heavily doped GaSb (F-43m) with 3.12% substitution of Sb by Sn ([Sn] = 5.5×10²⁰ cm⁻³) (periodically repeated neutral impurity, at the pure host's r2SCAN+rVV10 lattice constants, SOC not included) was studied in r²SCAN (remark: the same calculation in HSE06 missed its lab check), where its rise of the absorption edge (undoped host with as many holes in rigid bands) equals 0.487 eV, its optical effective mass (undoped host with as many holes in rigid bands) equals 0.320 m_e and its unscreened plasma energy (undoped host with as many holes in rigid bands) equals 1.54 eV.
Si-Ge bond breaking by NH2O⁻(aq) in SiGe modeled as a Si(GeH3)2(OH)-GeH3 cluster (3 additional explicit water molecules, 1 M etchant, associative mechanism) was studied in ωB97M-V/SMD//B3LYP-D4 (remark: this method missed its lab check; ωB97M-V's barriers for Ge and SiGe are far above those from measured etch rates), where its Gibbs energy barrier at 25 °C (largest rise from the reactants or any minimum reached first) equals 40.0 kJ/mol and its log10 of the Eyring rate per bond in s⁻¹ (25 °C, 1 mol/L of etchant) equals 5.8.
Magnesium atoms randomly occupying aluminum lattice sites in copper dialuminide (space group I4/mcm) (4% of Al sites, equivalent to 2.9 per 100 total lattice sites) was studied in GGA-PBEsol, where its shortest distance from Mg to the nearest Mg equals 3.22 Å, its shortest distance from Mg to the nearest Cu equals 2.60 Å, its shortest distance from Mg to the nearest Al equals 2.84 Å, its shortest distance from Cu to the nearest Cu equals 2.39 Å, its shortest distance from Cu to the nearest Al equals 2.50 Å and its shortest distance from Al to the nearest Al equals 2.67 Å.
Within PBEsol ΔSCF on r2SCAN+rVV10 geometries, a C atom (bonded to 3 H and C; one of 4 alike) of intact adsorbed Ti(OEt)4 on hydroxylated α-Al2O3(0001), with 15.3 bridging OH per nm² (coverage 0.73 per nm²) (remark: its lab check passed, but had no case like this) is found to have a core-level C 1s binding energy (from the vacuum level of the adsorbate-free surface, calibrated to one measured line) of 289.61 eV.
The reaction O-Si(SiCl3)Cl2* + glycol → O-Si(SiCl3)Cl(OCH2CH2OH)* + HCl (co-reactant's ligand exchange; following O-H* + Si2Cl6 → O-Si(SiCl3)Cl2* + HCl; the grafted Si is bonded to one O of the surface; SiCl3 = trichlorosilyl) on α-cristobalite SiO2(101) with 4.9 single silanols per nm² (1.63 nm² cell) was studied in r2SCAN+rVV10, where its Si-O distance at the transition state (a bond that the reaction forms) equals 1.72 Å, its H-O distance at the transition state (a bond that the reaction forms) equals 1.23 Å, its H-Cl distance at the transition state (a bond that the reaction forms) equals 1.91 Å, its O-H distance at the transition state (a bond that the reaction breaks, shorter of two) equals 1.02 Å, its O-H distance at the transition state (a bond that the reaction breaks, longer of two) equals 1.17 Å and its Si-Cl distance at the transition state (a bond that the reaction breaks) equals 3.29 Å.
Within rev-vdW-DF2, the reaction IrCp(CO)2* → Ir(cyclo[CCHCHCHCH])(CO)2* + H* on Ir(111) precovered with 1.9 (Cp) per nm² (slab cell with a surface area of 1.61 nm²) (remark: this method missed its lab check on clean surfaces' barriers; the layer has a lower arrangement that the search missed) is found to have an energy of the transition state relative to the gas-phase reactant of -2.49 eV and an energy of the transition state less that on the clean surface, both relative to the gas of 0.37 eV.
a substrate-free ZrO2 film with a thickness of 12 cation layers, cut parallel to the (011) plane of the polar Pca21 crystal (polar axis along c, clean surfaces) was studied in LDA on r2SCAN+rVV10 geometries (remark: not checked against measurements), where its energy of the crystal that it was cut from relative to the bulk monoclinic (P21/c) phase equals 40.1 meV per cation.
A La-site vacancy complexed with a Si dopant on a La site in hexagonal lanthanum oxide (charge -1, spin 1/2, about C1 symmetry, nucleus: La with 7 O at 2.36 to 2.88 Å, 4.56 Å from the atom with the most spin) was studied in DD-PBE0 on HSE06 geometries (remark: this charge is never the stable one; the isotropic part lacks core polarization), where its isotropic ¹³⁹La hyperfine coupling a equals 24.7 MHz and its axial ¹³⁹La hyperfine coupling b (A∥ = a + 2b) equals 5.62 MHz.
Pd in an interstitial position in ceria (CeO2) was studied in HSE (remark: a lower state may be missing; less sure for a partly filled d or f shell; r2SCAN misplaces the host's 4f levels; the host's gap may be too narrow; this method missed its lab check), where its transition level above valence band (0/-1) equals 3.10 eV and its transition level below conduction band (0/-1) equals 0.53 eV.
A Zn dopant on a Ga site complexed with a Zn dopant on a Ga site in zinc-blende gallium phosphide (charge -1, spin 1/2, about C2v symmetry, nucleus: Ga with 4 P at 2.32 to 2.37 Å, 2.32 Å from the atom with the most spin, mean of 2 alike) was studied in PBEsol on HSE06 geometries (remark: probably depends on the cell's size), where its net spin on the atom (in its Voronoi cell) equals 0.002 electrons.
Within transition-state theory with Eckart tunneling on r2SCAN-D4//ωB97X-D3(BJ), the gas-phase protolysis TaH3Cp2 + PH3 → TaH3(PH2)Cp + CpH (remark: the same calculation in ωB97M-V missed its lab check on rates) is found to have a log10 of the rate constant in cm³ molecule⁻¹ s⁻¹ (100 °C, high-pressure limit) of -41.8, a log10 of the rate constant in cm³ molecule⁻¹ s⁻¹ (200 °C, high-pressure limit) of -35.7, a log10 of the rate constant in cm³ molecule⁻¹ s⁻¹ (300 °C, high-pressure limit) of -31.7 and a log10 of the rate constant in cm³ molecule⁻¹ s⁻¹ (400 °C, high-pressure limit) of -28.8.
Within r²SCAN, an O atom (bonded to 4 In; 3.68 Å from the defect) at an O vacancy holding one H (charge -1; as H on metal; the missing O was bonded to 3 In; nearest metals In at 1.8 Å, In at 2.1 Å, In at 2.4 Å, In at 3.4 Å and In at 3.6 Å) in amorphous InZnO_x (In/Zn = 5/1) (remark: such values missed their lab check; a learned potential made the glass; it may ionize in a larger cell; metals trap two of the electrons, and in HSE06 such forms are almost never as stable as charge +1) is found to have a quadrupole coupling C_Q of ¹⁷O of 1.37 MHz and a field-gradient asymmetry η of 0.70.
H occupying an interstitial site under the Si-terminated (011) surface of MnP-structure RhSi (axes b < a < c, H adlayer of 10.1 atoms/nm² (8 per cell), minimum-energy site ≤ 2.15 Å deep for the most weakly bound atom, with the rest left on the surface) was studied in rev-vdW-DF2 (remark: this method missed its lab check on pure metals), where its energy relative to H on the surface equals 0.90 eV.
Within r2SCAN on r2SCAN+rVV10 geometries, a C atom (in C6H14N; bonded to 3 H and C; one of 4 alike) of the adsorbed product of the step SiH3* → SiH2* + H* (earlier: SiH3(NiPr2) dissociates at its bond to NiPr2) on bare wurtzite ZnO(10-10) (coverage 0.75 per nm²) (remark: the product may have lower forms) is found to have a Bader charge of C (ground state) of -0.01 e, a Bader charge of C (with the core hole, counting its charge) of -1.12 e, an adsorbate's gain of Bader electrons with the core hole (which overstates the charge transfer) of 0.19 and a range of the initial-state C 1s shifts over the like atoms (highest less lowest) of 0.28 eV.
Within HSE, a F dopant on an O site complexed with a F dopant on an O site in rutile titanium dioxide (charge 0, spin 1, about C2 symmetry, nucleus: Ti with 6 O at 1.87 to 2.03 Å, 2.87 Å from the atom with the most spin, mean of 2 alike) (remark: hardly checked against measurements for such a metal; much of the isotropic part may be the PAW potential's error; the orbital term is left out, and may be large) is found to have a principal ⁴⁷Ti hyperfine value (smallest in size) of -0.33 MHz, a principal ⁴⁷Ti hyperfine value (middle in size) of 0.80 MHz, a principal ⁴⁷Ti hyperfine value (largest in size) of 1.61 MHz and a core-polarization part of the isotropic ⁴⁷Ti hyperfine coupling of 2.22 MHz.
Cl-substituted cubic SrTiO3 (Pm-3m) ([Cl] = 6.2×10²⁰ cm⁻³, 1.23% of O sites) (periodically repeated neutral dopants, lattice constants fixed at the undoped r2SCAN values, no SOC) was studied in TASK on r2SCAN geometries (remark: not checked against measurements; forms that distort the whole host were lower), where its Fermi level above the conduction band edge (undoped host with as many electrons in jellium) equals 0.103 eV.
the aqueous cleavage of the Ge-Si bond of GeH2(SiH3)-SiH3 (a cluster model of SiGe) by water (4 further explicit waters, in pure water, an alternative to the lowest path found, direct path with no adduct) was studied in ωB97M-V/C-PCM//B3LYP-D4 (remark: this method missed its lab check; rough, as a constrained structure stands in for a saddle; ωB97M-V's barriers for Ge and SiGe are far above those from measured etch rates), where its Gibbs energy barrier at 25 °C (largest rise from the reactants or any minimum reached first) equals 221.4 kJ/mol.
Within r2SCAN+rVV10, the reaction Si-CH3 + CH3OH → Si-OCH3 + CH4 of one molecule with one Si-CH3 bond in organosilicate glass (SiCOH) with one methyl group to each Si (modelled as Si22C22O33H66) (at one 1.84 Å bond picked for a low transition state, with the attacked Si bonded to 3 O and 1 C, and the leaving C to 3 H and 1 Si at angles of 111°, 111° and 112° to the bond, at the transition state) (remark: the glass is a bond-switching model) is found to have a Bader charge of the attacked Si of 3.19 e, a Bader charge of the leaving C of -0.66 e, a Bader charge of the molecule's O of -1.30 e and a Bader charge of the transferred H of 0.41 e.
A Br atom (bonded to Ti; one of 2 alike) of intact adsorbed TiBr4 on Si-terminated bare CoSi2(111) surface (outermost trilayer Si-Co-Si) (coverage = 0.91/nm2) was studied in PBEsol ΔSCF on r2SCAN+rVV10 geometries (remark: its lab check passed, but had no case like this; partly dissociated, with a bond stretched by over 18%; at best metastable, as a reacted form is lower), where its core-level Br 3d5/2 binding energy (from the Fermi level, calibrated to one measured line) equals 68.65 eV.
the reaction HCHO* → HCO* + H* on Mo(110) precovered with 1.1 PhMe per nm² (1.75 nm² cell) was studied in rev-vdW-DF2, where its C-H distance in the transition state (breaking bond) equals 1.61 Å, its magnitude of the transition state's imaginary frequency (rigid slab) equals 965 cm-1, its net Bader charge on the adsorbate in the transition state equals -1.18 e and its zero-point correction to the forward barrier equals -0.12 eV.
gaseous Ga(NEtMe)2 (name: bis(ethylmethylamido)gallium) was studied in G0W0@ωB97X-D3(BJ)//ωB97X-D3(BJ) (remark: not checked against measurements), where its binding energy of occupied level 7 (counted from the highest, with levels of like energy grouped) equals 12.2 eV, its binding energy of occupied level 8 (counted from the highest, with levels of like energy grouped) equals 12.4 eV, its binding energy of occupied level 9 (counted from the highest, with levels of like energy grouped) equals 12.6 eV, its binding energy of occupied level 10 (counted from the highest, with levels of like energy grouped) equals 12.8 eV, its binding energy of occupied level 11 (counted from the highest, with levels of like energy grouped) equals 13.4 eV and its binding energy of occupied level 12 (counted from the highest, with levels of like energy grouped) equals 13.7 eV.
Bi_W in a-W36Si14N50 (averaged over the different sites) was studied in r²SCAN (remark: not checked against measurements; a learned potential made the glass; some hops don't start from their lowest state; sites were chosen for an easy hop of the host's atom), where its barrier to hop into a neighbouring W vacancy equals 0.92 eV.
An In atom (neighbours O at 2.15, 2.19, 2.19, 2.24 and 2.38 Å; H at 1.85 Å; nearest metal Ga at 3.10 Å; 1.85 Å from the defect) at an O vacancy holding one H (charge -1; as H on metal; the missing O was bonded to 1 In and 2 Zn; nearest metals Zn at 1.6 Å, Zn at 1.8 Å, In at 1.8 Å, Zn at 2.8 Å and In at 2.9 Å) in a-In–Ga–Zn–O with cation ratio In:Ga:Zn = 1:1:4 was studied in r²SCAN (remark: not checked against measurements; a learned potential made the glass; metals trap two of the electrons, and in HSE06 such forms are almost never as stable as charge +1; without the cell's charged background, about 0.2 eV higher per unit of positive charge; with the core hole its sign may differ), where its initial-state In 1s binding-energy shift (relative to its element's mean in the defect-free film) equals 0.09 eV and its initial-state In 1s binding-energy shift (relative to the same atom without the defect) equals -0.11 eV.
Within rev-vdW-DF2//r2SCAN+rVV10, the reaction SiH3* → SiH2* + H* (decomposition of an adsorbed fragment; the group's H moves to a surface Ga atom that is two bonds from its site, and its Si atom bonds to a surface Sb atom that is bonded to its site) at two bonded surface atoms (Ga-SiH3 and Sb-H) on otherwise uncovered (110) surface of GaSb (in-plane supercell area 1.58 nm²) (remark: not checked against measurements) is found to have a reaction energy of 0.76 eV and a reaction energy (to the product, at the best site found) of 0.70 eV.
Within binary-encounter-Bethe (BEB) theory on G0W0 levels//ωB97X-D3(BJ), gaseous OsMe4 (name: tetramethylosmium) (remark: not checked against measurements) is found to have a total electron-impact ionization cross section at 8 eV of 0.322 Å², a total electron-impact ionization cross section at 10 eV of 1.16 Å², a total electron-impact ionization cross section at 12 eV of 2.31 Å², a total electron-impact ionization cross section at 15 eV of 4.96 Å², a total electron-impact ionization cross section at 20 eV of 10.1 Å² and a total electron-impact ionization cross section at 30 eV of 16.6 Å².
Within transition-state theory on HSE06-D3(BJ)//r2SCAN+rVV10 with a CCSD(T) cluster correction, the etch step (*Ge)GeH2F → *GeH + GeHF(g) (GeHF leaving) on H-Ge(111) surface with each top Ge atom singly terminated (A_cell = 1.25 nm²) (remark: r2SCAN+rVV10 missed its lab check on barriers) is found to have a log10 of the rate constant of crossing the barrier in s⁻¹ (25 °C) of -16.8, a log10 of the rate constant of crossing the barrier in s⁻¹ (250 °C) of -4.0 and a log10 of the rate constant of crossing the barrier in s⁻¹ (600 °C) of 2.8.
Within r²SCAN, the 15 O atoms (those within 4 Å of the defect) at an O vacancy with one H 2.5 Å away (charge -1; as H on metal; the missing O was bonded to 3 In; the metals nearest to the vacant site are In at 1.6 Å, In at 1.9 Å, In at 2.2 Å, Ga at 3.2 Å and In at 3.5 Å) in amorphous InGaO_x (In/Ga = 1/1) (remark: not checked against measurements; a learned potential made the glass; metals trap two of the electrons, and in HSE06 such forms are almost never as stable as charge +1; without the cell's charged background, about 0.2 eV higher per unit of positive charge) is found to have a mean initial-state O 1s binding-energy shift (relative to the same atoms without the defect) of -0.09 eV.
Within HISS, a N-site vacancy complexed with a Be dopant on a Ga site in wurtzite gallium nitride (total spin moment of 0 μB in the +2 charge state and 1 μB in the +1 charge state) (remark: one charge is never the lowest (negative U); this method missed its lab check) is found to have a transition level above valence band (+2/+1) of 1.59 eV and a transition level below conduction band (+2/+1) of 2.47 eV.
an O vacancy near the interface of Al2O3 on Si(001) (2.3 Å into the amorphous Al2O3 from interface 2, the lower (001) face of Si against Al2O3, at a site bonded to 3 Al) was studied in TASK (remark: one site in one model; one charge is only metastable; includes a wider rearrangement of the stack; not converged with the cell's size; a lower structure may be missing; the same calculation in HSE06 missed its lab check), where its transition level above valence band of Si (+2/+1) equals 1.20 eV.
Zn2SnO4 (P4122) with F at 3.1×10²¹ cm⁻³ on 6.25% of O sites (periodic array of neutral dopants, site beside 3 Zn and 1 Sn, at the undoped r2SCAN lattice, site symmetry 1, no SOC) was studied in TASK on r2SCAN geometries (remark: not checked against measurements; another form is close in energy, and other methods may prefer it), where its Fermi level above the conduction band edge (undoped host with as many electrons in rigid bands) equals 1.801 eV and its density of states at the Fermi level (undoped host with as many electrons in rigid bands) equals 3.8e+21 per eV per cm³.
a free-standing (100) film of 6 cation layers cut from polar orthorhombic (Pca21) ZrO2 (polar axis c, 1×2 cell, bare, doped with 1 Y for Zr and 1 interstitial H per 51 Å² cell, dopants in the middle layers) was studied in LDA on r2SCAN+rVV10 geometries (remark: not checked against measurements; the doped film is only metastable), where its solution energy (taking up bixbyite Y2O3 and H2O and giving off monoclinic ZrO2) equals -0.100 eV per Y and its magnitude of the change on doping in the vacuum-level step equals 0.34 eV.
CH3CCH2 adsorbed on the Si/Ti termination of Ti5Si3(0001) was studied in optB88-vdW//rev-vdW-DF2 (remark: the same calculation in rev-vdW-DF2 missed its lab check; the program warned about an electronic state; some starts fell apart, so it may be short-lived), where its formation energy (against CH4(g) and H2(g)) equals 1.19 eV.